compound, space group, system, functional, remark, result
Nb2VCr, C2, -, DFT-HSE06, -, computed band gap 0.00 eV
Ir1 Pd7, Fm-3m, -, r2SCAN+SOC, -, density of states within about 0.4 eV of the Fermi level 1.520 states/eV per atom
S2 Sn1 Sr1, P2_1/m, -, HISS, -, computed band gap 0.99 eV
Zr3Pt4Sb4, I-42m, "neutral Zr vacancy (site 2 of 2), 33-atom cell", DFT-r2SCAN, -, mean outward shift of the defect site's first shell of neighbours 0.076 Å; largest shift of a host atom 0.117 Å
Hf2 Mg1 O5, Cmcm, "(001) face, 10.4 Å thick film", optB88-vdW, -, ionization energy 5.50 eV
B19′ NiTi, -, "(001) face, 18.6 Å thick film", DFT-r2SCAN, -, mean distance to the nearest neighbour 2.511 Å; distance between the film's outermost nuclei 16.54 Å; shortest distance between two atoms 2.502 Å
Hg1 Li2 Sn1 Te4, I-42m, "Au_Hg, 1 out of 4", PBEsol+D3, -, computed widest gap near the Fermi level 0.398 eV; computed gap between filled and empty levels 0.000 eV
Bi2Te3-type indium sesquitelluride, R-3m, "I_Te (6-fold site), 1 out of 21", SG4, doubtful: it includes the strain energy of another functional's geometry, substitution energy -0.09 eV
ordered Cd0.2Hg0.8Se0.4Te0.6, F222, "Sb_Te (next to 4 Hg), 1 out of 9", r2SCAN+D4, -, computed gap between filled and empty levels 0.000 eV
Hg1 In1 P1 Se1, R3m, "(11-20) face, 10.5 Å thick film", DFT-r2SCAN, -, surface energy 0.43 J/m²
In6 Pd2 Rh1, P-3m1, "(11-20) face, 4.5 Å thick film", DFT-r2SCAN, -, surface energy 0.93 J/m²
Pd12 Sc3 Sn1, P4/mmm, "neutral V_Pd (site 5 of 5), supercell of 32 atoms", DFT-r2SCAN, -, density of states within about 0.4 eV of the Fermi level 0.514 states/eV per atom
Pt3 S8 Sn1, P2/m, "nanosheet, 1L", r2SCAN+D3(BJ), -, computed band gap 1.68 eV
AgGaSe2 (silver gallium diselenide), P-4m2, "neutral Ar_i, 32-atom supercell, elemental reference states", PET-OMat-S (machine-learned potential), -, formation energy 2.68 eV
As2 S1 Sc3, -, "(010)-cut slab, thickness ≈ 8 Å, Al substituted for the outermost Sc", BEEF-vdW, -, work function 4.84 eV
Ta2Si (ditantalum silicide), I4/mcm, "Cd_Si, 1 out of 8", WC, -, density of states within about 0.4 eV of the Fermi level 0.606 states/eV per atom
B1 Co1 Mg1, P4/nmm, "(101) face, 11.9 Å thick film", DFT-HSE06, -, computed band gap 0.00 eV
MgCu2GeSe4, I-42m, "neutral Cu-on-Mg antisite, 32-atom cell", DFT-HSE06, -, computed widest gap near the Fermi level 1.044 eV; computed gap between filled and empty levels 0.000 eV
Mg3 O5 Sr1 Zn1, Cm, -, DFT-r2SCAN, doubtful, hole mass (harmonic mean over directions) 2.072 m_e
Ag2 Cr2 S6 Sn1, C2/m, "(010) face, 10.7 Å thick film", DFT-PBEsol, -, electron affinity 4.96 eV
ordered Mg2PdGa0.5Al0.5, P-6m2, "(11-20) face, 8.8 Å thick film", BEEF-vdW, -, work function 4.32 eV
Ag2 Li1 S4 Sb1, I-4, "neutral Ag_Sb, 32-atom supercell, elemental reference states", DFT-HSE06, doubtful: it includes the strain energy of another functional's geometry, formation energy 4.82 eV
Hf1 Pt2 Se8 Sn1, P2/m, "Cr_Pt (site 2 of 2), 1 out of 4", DFT (LDA), doubtful: it includes the strain energy of another functional's geometry, substitution energy 0.06 eV
ZrAl2Si, I4/mmm, "(100) surface, 5.7 Å film", r2SCAN+rVV10, -, work function 4.59 eV
ordered ScBiSe2Te0.5S0.5, C2/m, -, B3LYP, doubtful: it includes the strain energy of another functional's geometry, energy of mixing from Bi4Se4TeS and Sc4Se4TeS in the C2/m structure 29.23 meV/atom
Fe (elemental iron), -, "(0001)-cut slab, approximately 8 Å thick", MS0, doubtful, work function 4.99 eV
Cl5 Ni1 Rb2, I4mm, "(100) face, 17.6 Å thick film", DFT (LDA), -, electron affinity 5.99 eV
Nb6FeSn2, P31m, "Ga substituting for Sn, 1 in 6", DFT-r2SCAN, -, density of states within about 0.4 eV of the Fermi level 0.695 states/eV per atom
Br5 Fr2 Na3, C2/m, "(100) face, 13.2 Å thick film", r2SCAN+rVV10, -, ionization energy 5.72 eV
Ru2 Y3 Zn1, P4/mmm, "(101) face, 12.9 Å thick film", PET-MAD-S 1.6 (machine-learned potential), -, surface energy 1.78 J/m²
Ni1 Pd3 Si4, Pm, -, DFT-r2SCAN, -, formation energy -0.48 eV per atom
Ga5 In1 S5 Te1, Cm, -, rev-vdW-DF2, -, hole mass (harmonic mean over directions) 0.351 m_e